At the rev-vdW-DF2 level, the band of the scissor of CH2 bonded to C and N (mixed with the antisymmetric deformation of CH3 bonded to C; antisymmetric deformation of CH3 bonded to N; 2 modes per cell) at the reacting site after the step O-H* + Hf(NEtMe)4 → O-Hf(NEtMe)3* + HNEtMe on fully passivated Si(100)-2×1 with one OH on each dimer atom along one side of the row and one H on each along the other (simulation cell of 1.2 nm²) (remark: not checked against measurements; the product may have lower forms) shows an IR band intensity per simulation cell (electric field along the surface normal) of 0.5 km/mol. At the DFT (PBEsol) level, the band of the umbrella of CH3 bonded to Si (one mode per cell) at the reacting site after the step N-H* + SiMe2(NMe2)2 → N-SiMe(NMe2)2* + CH4 on β-Si₃N₄(0001) with surface densities of 6.0 nm⁻² for NH₂ and 6.0 nm⁻² for NH (simulation cell of 1.5 nm²) (remark: not checked against measurements; the product may have lower forms) shows an IR band intensity per simulation cell (electric field along the surface normal) of 4.9 km/mol. At the rev-vdW-DF2 level, the band of the antisymmetric Hf-Cl stretch of Cl bonded to Hf (one mode per cell) at the reacting site before the step O-H* + O-HfCl3* → (O)2HfCl2* + HCl (earlier: HfCl4 binds at O-H and loses Cl as HCl) on amorphous SiO₂ surface model (OH coverage = 4.1 nm⁻²) (simulation cell of 1.5 nm²) (remark: not checked against measurements; one small patch, and a learned potential made the glass; less sure, as it couples to atoms that were held) shows an IR band intensity per simulation cell (electric field along the surface normal) of 2.3 km/mol. At the DFT (PBEsol) level, the band of the bend of OH bonded to Ga (the 2nd highest in wavenumber of 4 such; 2 modes per cell) on hydroxylated β-Ga2O3(010), with 5.8 terminal OH and 5.8 bridging OH per nm² (1.4 nm² cell) (remark: not checked against measurements) shows an IR band intensity per simulation cell (electric field along the surface normal) of 88 km/mol. According to DFT (PBEsol), the band of the bend of OH bonded to two Al (the 2nd highest in wavenumber of 3 such; 2 modes per cell) at the reacting site before the step O-H* + MoCl5 → O-MoCl4* + HCl on hydroxylated α-Al2O3(0001), with 15.3 bridging OH per nm² (1.4 nm² cell) (remark: not checked against measurements; less sure, as it couples to atoms that were held; rough, from few k-points) has an integrated IR absorption intensity per cell, summed over both in-plane polarisations of 240 km/mol.